Q: What does r2SCAN meta-GGA give for an In atom (with a share of the trapped electrons; neighbours O at 2.07, 2.09 and 2.21 Å; nearest metal Zn at 2.63 Å; 1.83 Å from the defect) at an O vacancy holding one H (charge -1; as H on metal; the missing O was bonded to 2 In, 1 Ga and 1 Zn; nearest metals Zn at 1.8 Å, In at 1.8 Å, Ga at 1.9 Å, In at 2.7 Å and Ga at 3.3 Å) in amorphous InGaZnO4 (cooled at 270 K/ps) (remark: not checked against measurements; a learned potential made the glass; it may ionize in a larger cell; metals trap two of the electrons, and in HSE06 such forms are almost never as stable as charge +1; includes a lasting rearrangement of the glass; without the cell's charged background, about 0.2 eV higher per unit of positive charge; with the core hole its sign may differ)?
A: The initial-state In 1s core-level shift (CLS) from the mean In binding energy in the defect-free film is -0.43 eV and the initial-state chemical shift of the In 1s XPS binding energy from the same atom's defect-free value is -0.13 eV.

Task: estimate the r2SCAN meta-GGA result for an In atom (bonded to 5 O; to 6 O without the defect; 3.97 Å from the defect) at interstitial H (charge -1; as H on metal; nearest metals In at 1.9 Å, In at 2.0 Å, In at 2.8 Å, In at 2.8 Å and In at 3.1 Å) in amorphous In2O3 (remark: not checked against measurements; a learned potential made the glass; usually not the lowest form at this charge; includes a lasting rearrangement of the glass; without the cell's charged background, about 0.2 eV higher per unit of positive charge; with the core hole its sign may differ).
Answer: initial-state In 1s core-level shift (CLS) from the mean In binding energy in the defect-free film -0.22 eV and initial-state chemical shift of the In 1s XPS binding energy from the same atom's defect-free value -0.32 eV